the gas-phase ligand exchange SnH3Cl + SiH4 → SnH4 + SiH3Cl was studied in CCSD(T)//ωB97X-D3(BJ) (remark: not checked against measurements), where its H(products) − H(reactants) at 298 K equals -1.0 kJ mol⁻¹. Within PW6B95-D3(BJ)//ωB97X-D3(BJ), the gas-phase ligand-exchange reaction TaH2I3 + AlH3 → TaH3I2 + AlH2I (remark: not checked against measurements) is found to have a H(products) − H(reactants) at 298 K of 10.4 kJ mol⁻¹.